Calculated properties

When CdZn3O4 (R3m) is calculated with MACE-MPA-0+D3(BJ) (machine-learned potential), the V/N is 13.1 Å³/atom.